| formula | system | method | remark | core-level N 1s binding energy (from the vacuum level of the adsorbate-free surface, calibrated to one measured line) [eV] | core-level N 1s binding-energy shift (relative to the substrate's own line) [eV] | initial-state part of the N 1s shift (relative to the substrate's own line) [eV] | final-state (screening) part of the N 1s shift (relative to the substrate's own line) [eV] |
|---|---|---|---|---|---|---|---|
| β-Si3N4(0001) with 6.0 NH2 and 6.0 NH per nm² | surface N atom (bonded to 2 H and 2 Si; donating 2 H bonds to N; 1.4 Å below the adsorbate-free surface's top heavy atom) beside the adsorbed product of the step N-H* + MoF6 → N-MoF5* + HF, coverage 0.67 per nm² | r²SCAN ΔSCF on r²SCAN+rVV10 geometries | its lab check passed, but had no case like this; the product may have lower forms | 402.97 | 2.55 | 2.06 | 0.49 |